Simulation summary

- (0001) slab in vacuum with 7 cation layers cleaved from bulk wurtzite GaN (space group P6_3mc), 2×2 cell, with 3 × (OH⁻ added on the positive face and H⁺ added on the negative face) per 35 Å² cell: r2SCAN+rVV10 (remark: not checked against measurements) mean cation–N bond length for 4-coordinate N on the positively polarized surface 1.97 Å, average Bader charge on N atoms bonded to 4 cations at the positively polarized surface -1.59 e, avg. NH–cation bond length (CN 3, positive polar face) 2.05 Å, mean q$_{Bader}$ of NH bound to 3 cations (P+ surface) -1.05 e, avg. NH$_{2}$–cation bond length (CN 2, positive polar face) 2.06 Å, mean q$_{Bader}$ of NH$_{2}$ bound to 2 cations (P+ surface) -0.54 e